DFT results

Compound	Symmetry	Case	Method	Remark	Ionisation energy [eV]
orthorhombic S3Se2Zn5(010)	Imm2	9.7 Å slab	sX-LDA	-	6.47
Pd2Se3	Cmcm	sheet, 1 layer	revTPSS	-	4.75
monoclinic Bi2FeO6Sn(010)	P21/c	12.0 Å slab	PBEsol+U	-	4.98
CsNaZnS2	-	(001) film, about 8 Å thick (on the ordered crystal's own axes), with O for the outermost S	HSE06	-	4.37
BiSb3Se4Te2	Cm	sheet, 2 layers	LDA	doubtful	5.58
monoclinic Bi2FInO4(010)	C2/m	3.4 Å slab	r2SCAN	-	6.65
AgAs2AuCa2	-	(11-20)-oriented film, slab thickness of about 9 Å	r2SCAN	-	4.18
tetragonal Pb4S5Sn(110)	I4/m	19.7 Å slab	HSE06	-	4.25
orthorhombic Mg3O4Zn(100)	Imm2	3.5 Å slab	mBEEF	-	5.51
Bi5Sb7	-	(010) film, about 13 Å thick ({11-20} on the underlying hexagonal axes)	PBEsol	-	4.33
orthorhombic CaHgP2Sr(010)	Cmc21	8.3 Å slab	r²SCAN+D4	-	2.63
trigonal BiBrPo	P3m1	two-dimensional crystal, N = 3 layers	HISS+SOC	doubtful	4.56
monoclinic Cu2S3Zr(001)	C2/m	12.8 Å slab	HSE06	-	5.28
Ga4In2SeTe5	-	neutral gallium-on-indium antisite (Ga_{In}) (next to 1 Ga, 2 Se and 1 Te) in a sheet, supercell of 36 atoms	HSE06	doubtful	5.58
tetragonal HgS3Sn2(100)	I4/mmm	7.9 Å slab	MVS	-	5.18
monoclinic Br4HgTl2(001)	C2/m	7.7 Å slab	PBEsol	-	5.66